Simulation summary

Task: estimate the HSE06 at r²SCAN's lattice result for the (N_Si + Pt_Si) complex in Si-I (charge +1, C3v symmetry).
Answer: mean N–Si distance over 3 neighbors of the defect N atom in a 64-site cell 1.909 angstrom